Computed values

Task: estimate the DFT (r2SCAN) result for triclinic CsRb2V3O6 (P1).
Answer: magnetization M 0.00 μ_B/atom

Q: What does DFT (r2SCAN) give for rhombohedral ordered PbZr0.5Hf0.5O3 (R3m) (+1.6% strain along the [0001] axis, no transverse cell relaxation) (remark: doubtful)?
A: The smallest first-neighbour distance of lead is 2.432 Å and the distance from Pb to its farthest first-shell neighbor is 2.442 Å.